clean (110) facet of GaSb, etch step *GaCl + HCl(g) → *GaCl-Cl + H (on 1 Sb) (HCl splitting its H-Cl bond; once the site has reacted with 1 HCl), 1.58 nm² supercell / r²SCAN+rVV10 (remark: the saddle covers only a later part of the step; charges from the smooth valence density) / Bader charge of the reacting Ga atom at the transition state 0.52 e / Bader charge of the reacting Sb atom at the transition state -0.34 e / Bader charge of the reacting Cl atom at the transition state -0.46 e / Bader charge of the reacting H atom at the transition state 0.22 e
clean In₀.₅Ga₀.₅As (110) facet, reaction AsH3(g) → AsH2* + H* (dissociative adsorption; AsH2 goes to the Ga atom and H to the As atom) at two bonded surface atoms (bare Ga and bare As), surface cell area 1.46 nm² / r²SCAN+rVV10 (remark: one random arrangement of the alloy) / Bader charge of the reacting Ga atom at the transition state 0.73 e / Bader charge of the reacting H atom at the transition state -0.15 e